Formula & Symmetry & System & Method & Remark & Result \\
\hline
Ba2TiSe4 & I4/mmm & (100) surface, 4.9 Å film & r²SCAN & - & γ$_{surf}$ 0.33 J m-2 \\
B11 TiAu & P4/nmm, tetragonal & Ge substitutional on Au, 1 in 16 & r²SCAN & - & lattice parameter along the a axis 3.330 angstrom; c 6.060 angstrom; mean distance between the dopant and its 14 nearest neighbours 2.992 angstrom; change in average atomic volume -0.199 % \\
α-WP$_{2}$ & - & (110) slab, 8.7 Å film & PET-OMat-S (machine-learned potential) & - & γ$_{surf}$ 1.30 J m-2 \\
La3CeCu2O8 (lanthanum cerium copper oxide) & Amm2, orthorhombic & - & MS-B86bl & doubtful: it includes the strain energy of another functional's geometry & E$_{form}$ -2.61 eV/atom \\